First-principles data

r2SCAN+rVV10 predicts that a supported 2-atom Rh cluster on hydroxylated m-HfO₂(1̄11) bearing 2.3 terminal and 2.3 bridging OH groups per square nanometre (most stable configuration found, no reaction with the surface) (remark: this method missed its lab check; rests on an intact structure that is metastable against reacting with the surface) has an energy per metal atom referenced to the bulk phase of the metal of 2.72 eV and a cohesive energy per atom of the adsorbed cluster, including its bonding to the surface, vs. free atoms (positive = bound) of 3.07 eV. DD-RSH-CAM gives Al-site Ca in AlSb (remark: a charge may not be stable; this method missed its lab check) a most positive thermodynamically stable charge state of 1 e. optB88-vdW//rev-vdW-DF2 predicts that the SiI₂N(CH₃)₂–TiSi₂(131) adsorption system (Strukturbericht C54 substrate, Si/Ti termination, Miller indices in the a < b < c setting) (remark: the same calculation in rev-vdW-DF2 missed its lab check; an adsorbate has partly split; some starts fell apart, so it may be short-lived) has a formation energy with respect to gaseous CH₄, NH₃, SiH₄, HI and H₂ of -2.79 eV. optB86b-vdW on r2SCAN geometries predicts that vacancy-assisted Mn migration in HfC in Fm3̄m (substitutional on the C site, paired with V_C) (remark: not checked against measurements; activation energies built on it missed their lab check) has a migration energy for three-dimensional diffusion of 2.49 eV and a highest transition-state energy among the impurity hops, referenced to the ground-state impurity–vacancy complex of 0.33 eV. r2SCAN with a full core hole predicts that an O atom (neighbours Ga at 1.90 Å (which has 5 O), In at 2.06 Å (5 O), In at 2.18 Å (6 O)) in amorphous InGaZnO4 of low density (5.53 g/cm³) (defect-free, quenched sample 6, 1 eV broadening, energy scale calibrated to ZnO's measured peak) (remark: such values missed their lab check; a learned potential made the glass) has a leading-edge position of the O K-edge XAS at σ_abs = 0.25 Mb of 531.20 eV, an absorption-weighted mean photon energy ⟨E⟩ at the O K edge from 528 to 548 eV of 538.41 eV, an energy of the 1st of 4 peaks in the oxygen K-edge X-ray absorption spectrum of 532.2 eV, an O K-edge absorption peak energy (2nd of 4 peaks) of 534.4 eV, an energy of the 3rd of 4 absorption maxima at the oxygen K edge of 537.9 eV and a position of the 4th of 4 absorption peaks at the O K edge of 543.4 eV. PBEsol predicts that perovskite BaTiO3 with 1 Mg for Ti and 2 Nb for Ti in 8 formula units (lowest arrangement found, stress-free, space group Cm, pseudocubic axes a ≤ b ≤ c) (remark: not checked against measurements; includes local shifts around the defects) has a mean polar displacement Δ_Ti along a of 0.065 Å, a site-averaged Ti polar displacement δb of 0.108 Å and a c component of the average Ti polar displacement of 0.108 Å. transition-state theory with Eckart tunneling on ωB97M-V//ωB97X-D3(BJ) predicts that the formation of Ti(N(CH₃)₂)Cl₃ and SiH₃CH₃ from Ti(CH₃)Cl₃ and SiH₃N(CH₃)₂ by gas-phase ligand exchange (remark: not checked against measurements) has a log10 of the reaction efficiency k/k_coll at 100 °C in the high-pressure limit of -17.8, a log10 of the reaction efficiency k/k_coll at 200 °C in the high-pressure limit of -15.8, a log10 of the reaction efficiency k/k_coll at 300 °C in the high-pressure limit of -14.4 and a log10 of the reaction efficiency k/k_coll at 400 °C in the high-pressure limit of -13.4. rev-vdW-DF2 predicts that Al(acac)(CH3) adsorbed on Al/Cu-terminated η2-CuAl(001) (axes b < c < a) (acac: acetylacetonate) has a total net Bader charge summed over the adsorbate atoms of -1.06 e, a ΔWF on adsorption, 1.23 nm² per adsorbate of -0.22 eV and a highest harmonic wavenumber of the adsorbate of 3064 cm^-1. PBEsol predicts that monoclinic (P21/c) Hf0.5Zr0.5O2 with N on 3.12% of the anion sites and compensating vacancies on 1.56% of the O sites (clamped to the polar phase's (111) plane at -2% biaxial strain, in its own lowest orientation, one quasi-random Hf16Zr16O61N2 cell) (remark: not checked against measurements; the monoclinic phase is strongly distorted) has a mean static relative permittivity at constant strain of 22.0, a clamped static ε⊥, with the long axis at approx. 55° and the twofold axis at approx. 55° to the film normal and the normal within its acute angle of 21.1, a mean optical dielectric constant of 5.21, a smallest principal static relative permittivity, strain-clamped of 17.2, an intermediate principal static dielectric constant (strain-clamped) of 21.8 and a largest eigenvalue of the static dielectric tensor at fixed strain of 26.8. PBEsol gives a single Ge adatom on 4H-SiC(0001), with one H on each top Si atom (remark: not checked against measurements; the adatom is metastable, as it's lower once it enters or rearranges the surface; it has partly or wholly broken a bond of the surface) an adsorption energy relative to the free atom (negative = bound) of -1.816 eV. r2SCAN+rVV10 gives the As adatom defect in free-standing monolayer WSe₂ (2H phase) a ground-state charge for electron chemical potential at midgap of 0.00 e. r2SCAN gives an O atom (bonded to 3 In and 1 Zn; 3.79 Å from the defect) at interstitial H (charge +1; as a hydroxyl; nearest metals Zn at 2.3 Å, Ga at 2.5 Å, Ga at 2.6 Å, In at 2.6 Å and In at 2.9 Å) in amorphous In-Ga-Zn oxide (In:Ga:Zn = 2:1:3) (remark: such values missed their lab check; a learned potential made the glass) a ¹⁷O C_Q of 2.20 MHz and an asymmetry parameter of the nuclear quadrupole interaction of 0.06. r2SCAN+rVV10 gives monoclinic (P21/c) Hf0.5Zr0.5O2 with Ba on 6.25% of the cation sites and W on 6.25% of the cation sites (stress-free, one quasi-random Hf14Zr14Ba2W2O64 cell) an effective coordination number of Ba of 6.6, an average bond length lav of Ba of 2.511 Å, an effective coordination number of Hf of 6.2, an average bond length lav of Hf of 2.108 Å, an effective coordination number of Zr of 6.3 and an average bond length lav of Zr of 2.134 Å. RPBE//rev-vdW-DF2 predicts that Mo(NH₃)(PF₃)₄* → Mo(NH₃)(PF₃)₃* + PF₃* on the Mo/N-terminated β-Mo₂N(001) surface (remark: this method puts whole depositions too far uphill) has a reaction energy with each species adsorbed separately of -0.97 eV. RPBE//rev-vdW-DF2 gives the reaction Ru(acac)2(CO)₂* → Ru(acac)(CO)₂* + acac* on Ru(0001) precovered with 23.9 B per nm² (1.59 nm² cell, acac: acetylacetonate) (remark: the surface itself rearranges; the search may have missed a lower arrangement of the layer; only an estimate, as no saddle converged) an ETS − E(gas-phase reactant) of 2.53 eV. HSE06 on r2SCAN geometries predicts that V on Al's site at the threading mixed (a+c) dislocation in AlN in P63mc (Burgers vector 1/3⟨11-23⟩, line along [0001], glide plane (1-100), lowest core structure found, one defect per 10.0 Å of line) (remark: the same calculation in r2SCAN missed its lab check in Si; may not be converged with the cell's size) has a defect–dislocation binding energy at EF = EV + 1.35 eV, positive for attraction of 1.95 eV and a defect–dislocation binding energy at EF = EV + 4.15 eV, positive for attraction of 1.67 eV. r2SCAN predicts that an interface-adjacent H interstitial in the Al₂SiO₅/GaN(0001) heterostructure (2.8 Å from interface 2 into the amorphous Al₂SiO₅ layer, N-polar GaN(0001̄) in contact with a-Al₂SiO₅, +1 charge state bonded to 1 O, -1 charge state bonded to 1 Al) (remark: one site in one model; not converged with the cell's size; its depth differs with its charge; the same calculation in HSE06 missed its lab check) has an effective U for charge state 0 of -2.97 eV. harmonic transition-state theory on r2SCAN+rVV10//rev-vdW-DF2 predicts that *SiH₂I₂ → *SiHI₂ + *H on NbSi₂(101̄2) (Si-terminated) (remark: the same calculation in rev-vdW-DF2 missed its lab check on barriers; an adsorbate has partly split; the barrier may be far too high, as the top wasn't joined to the reactant; it probably has a faster way to split; no saddle, as the path falls straight to the products; further bonds break past the saddle) has a log₁₀ of the forward rate constant kf (s⁻¹) at 200 °C of 8.4, a log₁₀ of the forward rate constant kf (s⁻¹) at 300 °C of 9.1 and a log₁₀ of the forward rate constant kf (s⁻¹) at 400 °C of 9.7. ωB97M-V//ωB97X-D3(BJ) predicts that gaseous Sb(NEtMe)2(OH) (name: bis(ethylmethylamido)(hydroxo)antimony) has a nitrogen 2p content of the orbital vacated by vertical electron removal of 66 %, a hydrogen 1s content of the orbital vacated by vertical electron removal of 13 %, an antimony 5p content of the orbital vacated by vertical electron removal of 8 %, a carbon 2p content of the orbital vacated by vertical electron removal of 5 % and a root-mean-square radius of the orbital emptied on vertical ionisation of 1.9 Å. r2SCAN gives O_i near the SiO₂/4H-SiC interface on the polar c-plane faces (SiO₂/4H-SiC(0001̄) C-face interface 2, 5.0 Å into the amorphous SiO₂, neighbours 2 Si at q = 0 and 2 Si at q = -2) (remark: one site in one model; its depth differs with its charge; the same calculation in HSE06 missed its lab check) a thermodynamic charge-state transition energy (0/-1) measured from the valence band top of 4H-SiC of 1.30 eV. binary-encounter-Bethe (BEB) theory on Hartree-Fock orbitals with an ωB97M-V threshold predicts that gaseous AlBr2 (name: aluminium dibromide) (remark: this method missed its lab check) has a maximum total electron-impact ionization cross section of 11.0 Å². r2SCAN+rVV10 predicts that one Re atom on free-standing monolayer 1H-WS2 with two neighbouring empty S columns (at its deepest site) (remark: at its deepest site the atom has taken the place of one W, which it pushed off) has an out-of-plane distance from the centre plane of the sheet of 0.39 Å, a q_Bader(Re) of 0.08 e, a Hirshfeld magnetic moment of Re of 0.44 μ_B, a total spin moment M_tot of 1 μ_B, a minimum Re–S separation of 2.33 Å and a minimum Re–W separation of 2.46 Å. LAK with a full core hole on r2SCAN geometries predicts that an O atom (neighbours Ga at 1.85 Å (which has 4 O), Ga at 1.98 Å (5 O), In at 2.20 Å (6 O), Zn at 2.24 Å (5 O)) in In-Ga-Zn oxide (amorphous, 1:4:1 metal atomic ratio) (non-defective cell, melt-quench realization 3, spectrum broadened by 1 eV, photon energies calibrated using the experimental ZnO peak) (remark: such values missed their lab check; a learned potential made the glass) has a leading-edge position of the O K-edge XAS at σ_abs = 0.25 Mb of 532.88 eV, an absorption-weighted mean photon energy ⟨E⟩ at the O K edge from 528 to 548 eV of 538.44 eV, an energy of the 1st of 2 peaks in the oxygen K-edge X-ray absorption spectrum of 535.1 eV and an O K-edge absorption peak energy (2nd of 2 peaks) of 546.6 eV. ωB97M-V/SMD//B3LYP-D4 gives the transformation of SiF₃(SiH₂F) plus H₂O into SiH₃F plus SiF₃(OH) under aqueous conditions (1 molar in pure water, molecules treated as undissociated, explicit solvent omitted) (remark: checked against only a few measurements) a Gibbs free energy change for the reaction at 25 °C of -136.6 kJ mol⁻¹ and an electronic energy of reaction of -120.9 kJ mol⁻¹. PBEsol ΔSCF on r2SCAN+rVV10 geometries gives a surface O atom (bonded to 3 Ir, and to Mo of the adsorbate; 0.1 Å below the adsorbate-free surface's top heavy atom) beside intact adsorbed MoOCl4 on Ir(111), with a quarter layer of O in fcc hollows (2×2) (coverage 0.98 per nm²) (remark: its lab check passed, but had no case like this; at best metastable, as a reacted form is lower) an O 1s core-level binding energy (CLBE, Fermi-level reference, aligned to one measured peak) of 531.39 eV. r2SCAN molecular dynamics predicts that the recoil ejection of N from the surface of TiN(111), with a full layer of O in the places of the next N (0.93 nm² slab at 0 K, N launched along the outward normal from 2.18 Å below the top atom, 6 bonds to substrate Ti) (remark: not checked against measurements; it probably has to squeeze past another atom; from the kinematics of one elastic head-on hit from behind, so not a sputtering threshold) has a lowest helium-ion bombardment energy capable of producing the threshold recoil of 25.8 eV, a lowest neon-ion bombardment energy capable of producing the threshold recoil of 18.4 eV, a lowest argon-ion bombardment energy capable of producing the threshold recoil of 23.2 eV, a lowest krypton-ion bombardment energy capable of producing the threshold recoil of 36.3 eV, a lowest xenon-ion bombardment energy capable of producing the threshold recoil of 51.2 eV and an electron energy Ee required to produce the threshold recoil in a head-on elastic collision of 103 keV. r2SCAN predicts that an O atom (bonded to 2 Ga and 1 Zn; 3.73 Å from the defect) at interstitial H (charge -1; as a hydroxyl; nearest metals Ga at 2.4 Å, Zn at 2.5 Å, Zn at 3.1 Å, Ga at 3.1 Å and Zn at 3.2 Å) in amorphous Ga-Zn mixed oxide with a molar Ga-to-Zn ratio of 2:1 (remark: such values missed their lab check; a learned potential made the glass; it may ionize in a larger cell; metals trap two of the electrons) has a ¹⁷O C_Q of 5.40 MHz and an asymmetry parameter of the nuclear quadrupole interaction of 0.44. r2SCAN-D4/SMD//B3LYP-D4 gives the aqueous cleavage of the Ga-O bond of Ga(OH)2(H2O)-OZn(OH)(H2O)2 (a cluster model of an oxide of In, Ga, Zn or Sn, such as IGZO or ITO) by HF (3 further explicit waters, etchant at 1 mol/L, a path on which the metal first binds the new group) (remark: this method missed its lab check; the change with temperature is unreliable; the metal has fewer neighbors than in many solids, so may react far more easily than its film; the metal may hold too few waters; ωB97M-V's barriers on metals are below measured ones; forms with a further bridge, which can be much lower, were left out) a per-bond log10 TST rate (rate in s⁻¹) for 1 M etchant at T = 80 °C of 7.5. ωB97M-V/SMD//B3LYP-D4 predicts that the SiF₃-NHSi(CH₃)₃ cluster model of SiCN at the second transition state of H₃PO₄-mediated Si–N bond hydrolysis in water (3 further explicit waters, etchant at 1 mol/L, associative path; at this point: H transfer) has a Si-N Wiberg bond order (bond to the leaving group) of 0.68, an IAO-derived charge of the silicon center of 1.97 e and an IAO atomic charge on the departing N atom of -1.09 e. RPBE on rescaled r2SCAN geometries predicts that an excess fluorine atom in a-Ta₅₀C₂₅N₂₅ (in one cell, at the highest saddle of the easiest endless path, with nearby atoms Ta 2.10, Ta 2.19, Ta 2.24, C 2.36, Ta 2.40, Ta 2.57 Å away, without zero-point energy) (remark: not checked against measurements; the glass itself settled at a site, which makes this unsure; a most stable site has a host atom moved to another place, and a lower one may have been missed; for H in metallic glasses such barriers are mostly above the measured ones; a learned potential made the glass) has an Ea for diffusion of 2.46 eV. rev-vdW-DF2//r2SCAN+rVV10 gives the reaction H(surface) + HCl(g) → Cl(surface) + H2(g) on diamond(111), with one H on each top C atom, after replacing 13.7 H per nm² by Cl (surface unit cell of 0.88 nm²) (remark: r2SCAN+rVV10 missed its lab check on metals; this coverage is unstable against its neighbours, or a lower structure was missed) an avg. reaction energy, zero to current coverage of 2.03 eV and an interval-averaged reaction energy (coverage from 9.1/nm² to the current coverage) of 3.73 eV. harmonic transition-state theory on RPBE//rev-vdW-DF2 predicts that the reaction Hf(N(CH3)2)(Cp)* → Hf(Cp)* + N(CH3)2* on Hf/N-terminated HfN(100) has a log₁₀ of the forward rate constant kf (s⁻¹) at 200 °C of -3.1, a log₁₀ of the forward rate constant kf (s⁻¹) at 300 °C of -0.3, a log₁₀ of the forward rate constant kf (s⁻¹) at 400 °C of 1.7 and a log10 of the backward rate constant in site⁻¹ s⁻¹ at 300 °C and unit coverages of 1.9.